DFT results

When La_C in 4H-SiC (4H, La displaced from the h C lattice site, +2 charge state, 1 unpaired electron, no free-carrier scattering, directional average) is calculated with r2SCAN + T-matrix and Boltzmann transport (remark: this method missed its lab check on dopants that give free carriers; the defect's scattering is probably a little low; leaves out scattering by the defect's spin or reorientation), the threshold defect concentration (lowering the lattice thermal conductivity at 300 K by 10%) is 1.2e+18 cm⁻³ and the threshold defect concentration (lowering the lattice thermal conductivity at 300 K by 50%) is 2.4e+19 cm⁻³.